DFT results

| crystal | symmetry | case | method | remark | result | expt. |
|---|---|---|---|---|---|---|
| KTl3Cr2V2Cl10F2 | P1 | - | DFT (r2SCAN) | - | incompressibility 25 GPa | - |
| disilicon tritelluride | P-31m, no. 162 | - | rev-vdW-DF2 | - | V/N 28.1 Å³ per atom | - |
| Ga4SrO7 | P6_3/m, no. 176 | - | DFT (r2SCAN) | - | formation energy -2.30 eV atom⁻¹ | - |
| Be12GeSi8B3C9N3 | P31m, no. 157 | - | HSE06 with spin-orbit coupling | - | calculated E_gap 1.20 eV | - |
| Ba4GeO | Cmcm, no. 63 | - | DFT (r2SCAN) | the magnetic order is undecided | highest magnetic moment on any atom 0.06 Bohr magnetons; μ_0M_s 0.08 T; Fermi-level spin polarization magnitude 53 % | - |
| kesterite copper zinc silicon sulfide (110) | - | slab: large | the study of adsorption in HSE06+D4 (starting from r2SCAN's structures) | - | energy of adsorption of CO from the D4-corrected HSE06 hybrid functional -0.87 eV | - |
| ScRh2Sb | I4/mmm | (100) surface | DFT (r2SCAN) | - | work function 3.83 eV | - |
| Y2NaOF5 | P3m1, no. 156 | - | DFT (r2SCAN) | - | formation energy -4.00 eV atom⁻¹ | - |
| lanthanum metaborate | C2/c, no. 15 | - | hybrid DFT (HSE06) | - | calculated direct band gap 7.41 eV; calculated band gap in the presence of spin-orbit coupling 7.41 eV | - |
| HfGe2N4 | P4_122, no. 91 | - | DFT (r2SCAN) | - | formation energy -0.52 eV atom⁻¹ | - |
| BiTlNb4Ta19 | P4mm, no. 99 | - | DFT (r2SCAN) | - | mass per unit volume 14.76 g cm⁻³; formation energy with respect to competing phases 43 meV per atom; E_coh per atom 7.23 eV atom⁻¹; N(EF) 1.15 per eV per atom | - |
| LiPd3O4 | Pmmm | - | DFT (r2SCAN) | - | modulus of rigidity 35 GPa; elastic modulus (E) 97 GPa | - |
| AuAgTa | P4/nmm, no. 129 | - | DFT (r2SCAN) | the magnetic order is undecided | highest magnetic moment on any atom 0.32 Bohr magnetons; μ_0M_s 0.10 T; Fermi-level spin polarization magnitude 8 %; min(E_non-FM) − EFM 0.0 meV per magnetic atom | - |
| Ni2CuZn2Si | P4/mmm | (103) surface, no spin | DFT (r2SCAN) | - | work function 4.90 eV | - |
| PrIr3B | Cm | - | DFT (PBEsol) | - | incompressibility 232 GPa | - |
| lanthanum stannate | Fd-3m, no. 227 | neutral O vacancy | DFT (r2SCAN) | - | ΔM_tot per vacancy 0.00 Bohr magnetons | - |
| Zn2Be2MgPo5 | C2, no. 5 | - | r2SCANh | - | calculated direct band gap 1.61 eV; mass per unit volume 6.80 g cm⁻³; formation energy with respect to competing phases 22 meV per atom | - |
| Co3FeGe4 | R3, no. 146 | - | DFT (r2SCAN) | - | V/N 12.3 Å³ per atom | - |
| Cu2SiO3 (011) | P2_12_12_1, no. 19 | - | DFT (r2SCAN) | may be polar | surface energy σ 0.68 J/m² | - |
| Mo5N3 (10-10) | P6_3/mmc, no. 194 | slab: large | RPBE | - | H adsorption energy (RPBE) -0.88 eV; N adsorption energy (RPBE) -1.86 eV; ΔE_H* − ΔE_N* (RPBE) 0.97 eV | - |
| ilmenite-type zinc metatitanate | R-3, no. 148 | - | r2SCANh | - | formation energy -2.69 eV atom⁻¹ | formation enthalpy = -309.1 kcal/mol (298 K) |
| MnGeO4 | Pnma, no. 62 | - | r2SCAN+rVV10 | - | mass per unit volume 5.57 g cm⁻³; formation energy with respect to competing phases 16 meV per atom; E_coh per atom 5.13 eV atom⁻¹ | - |
| SnAg2TeSe2 | Cmc2_1, no. 36 | no spin | r2SCAN+rVV10 | - | formation energy -0.20 eV atom⁻¹ | - |
| WHf15C16 | Im-3m, no. 229 | - | DFT (r2SCAN) | - | magnetic moment per atom 0.00 μB/atom | - |
| Ba27O28 | I4/mmm, no. 139 | - | an optimally tuned hybrid with spin-orbit coupling | - | calculated E_gap 4.00 eV | - |
| Sc2Mn3Al9 | Cmcm | - | DFT (r2SCAN) | - | formation energy -0.34 eV atom⁻¹ | - |
| Ga3MoTi5 | P6_3/mcm, no. 193 | - | DFT (r2SCAN) | - | highest magnetic moment on any atom 0.88 Bohr magnetons; μ_0M_s 0.09 T; Fermi-level spin polarization magnitude 32 %; min(E_non-FM) − EFM 8 meV per magnetic atom | - |
| FeK2GeSi2O9 (-112) | P-1, no. 2 | - | r2SCAN+U | - | E_ads(H) on an anion -2.92 eV | - |
| Lu4CaTlNaO8 | P2/c, no. 13 | - | DFT (r2SCAN) | - | calculated E_gap 3.35 eV | - |
| V2Ni2AgNaO8 | P2_1/m, no. 11 | - | hybrid DFT (HSE06) | - | calculated direct band gap 3.52 eV; calculated band gap in the presence of spin-orbit coupling 3.49 eV | - |
| Zn23Pd3 | R3m, no. 160 | - | DFT (r2SCAN) | - | incompressibility 107 GPa | - |
| HfMnO3 | R3c, no. 161 | - | harmonic phonons (r2SCAN+U, with PBEsol+U's Born charges) | - | r2SCAN+U frequency of the lowest zone-center optical mode (imaginary reported as negative) 125 cm^-1; highest zone-centre mode frequency from r²SCAN+U, neglecting LO–TO splitting 759 cm^-1; lowest phonon frequency at cell-doubling wave vectors (r2SCAN+U, negative if imaginary) 79 cm^-1; largest imaginary phonon frequency (r2SCAN+U, reported as negative, 0 if none) 0 cm^-1; maximum phonon frequency (r2SCAN+U) 759 cm^-1; r²SCAN+U mean phonon frequency ⟨ω⟩ 322 cm^-1 | - |